Computed values

Within HSE06+SOC, hole transport in G-type lanthanum pyrosilicate (remark: The holes are so heavy that they may hop rather than move in bands, which the calculation assumes) is found to have a maximum power factor divided by relaxation time at 300 K of 6.5 ×10¹⁰ W/(m K² s), a maximum power factor divided by relaxation time at 600 K of 6.5 ×10¹⁰ W/(m K² s) and a maximum power factor divided by relaxation time at 900 K of 7.4 ×10¹⁰ W/(m K² s).
N-type carriers in Te4O9 (space group R-3, No. 148) was studied in HSE06+SOC, where its maximum power factor divided by relaxation time at 300 K equals 4.6 ×10¹⁰ W/(m K² s), its maximum power factor divided by relaxation time at 600 K equals 12 ×10¹⁰ W/(m K² s) and its maximum power factor divided by relaxation time at 900 K equals 18 ×10¹⁰ W/(m K² s).
N-type carriers in β-boric oxide (space group Cmc2_1, No. 36) was studied in r2SCAN+SOC, where its maximum PF/τ at 300 K with a Seebeck coefficient of at least 100 μV/K in magnitude equals 3.4 ×10¹⁰ W/(m K² s).
Electrons in ZrGeTe3Se (space group Cmc21) was studied in HSE06+SOC, where its maximum power factor divided by relaxation time at 300 K equals 7.4 ×10¹⁰ W/(m K² s), its maximum power factor divided by relaxation time at 600 K equals 18 ×10¹⁰ W/(m K² s) and its maximum power factor divided by relaxation time at 900 K equals 24 ×10¹⁰ W/(m K² s).
Within HSE06+SOC, hole transport in apatite-type Ba2La3Si3O12F (remark: The holes are so heavy that they may hop rather than move in bands, which the calculation assumes) is found to have a maximum power factor divided by relaxation time at 300 K of 4.7 ×10¹⁰ W/(m K² s), a maximum power factor divided by relaxation time at 600 K of 8.5 ×10¹⁰ W/(m K² s) and a maximum power factor divided by relaxation time at 900 K of 10 ×10¹⁰ W/(m K² s).
N-type carriers in BeAlB (space group F-43m, No. 216) was studied in r2SCAN+SOC (remark: The undoped crystal's own electrons and holes change the coefficient by 10 μV/K or more up to 10¹⁹ per cm³ at 300 K, up to 10²⁰ at 600 K and up to 10²⁰ at 900 K, and the second set's often at heavier doping and lower temperature too. Those values, of which some even have their sign reversed, hang on the gap, and on giving electrons and holes the same relaxation time. r2SCAN can close a real gap. HSE06 gives these bands a gap of 0.24 eV), where its maximum power factor divided by relaxation time at 300 K equals 6.7 ×10¹⁰ W/(m K² s), its maximum power factor divided by relaxation time at 600 K equals 19 ×10¹⁰ W/(m K² s) and its maximum power factor divided by relaxation time at 900 K equals 39 ×10¹⁰ W/(m K² s).
N-type carriers in bismuth diselenide (space group C2/m, No. 12) was studied in HSE06+SOC, where its maximum power factor divided by relaxation time at 300 K equals 8.2 ×10¹⁰ W/(m K² s), its maximum power factor divided by relaxation time at 600 K equals 20 ×10¹⁰ W/(m K² s) and its maximum power factor divided by relaxation time at 900 K equals 30 ×10¹⁰ W/(m K² s).
Hole transport in BaAg2SnS4 (space group I222, No. 23) was studied in HSE06+SOC, where its maximum power factor divided by relaxation time at 300 K equals 2.9 ×10¹⁰ W/(m K² s), its maximum power factor divided by relaxation time at 600 K equals 8.0 ×10¹⁰ W/(m K² s) and its maximum power factor divided by relaxation time at 900 K equals 14 ×10¹⁰ W/(m K² s).